When CoPt4Ni3Si4 in Pm (-3% biaxial strain in the (001) plane) is calculated with r²SCAN, the longest distance from Ni to its first shell of neighbours is 2.854 Å and the strain normal to the (001) plane is 3.741 %.
We ran r²SCAN on Ir4 Mo1 Ni2 W5 in #8 ((001) in-plane biaxial strain of -2.4%) and found that its longest distance from Ni to its first shell of neighbours is 2.824 Å and its strain normal to the (001) plane is 2.623 %.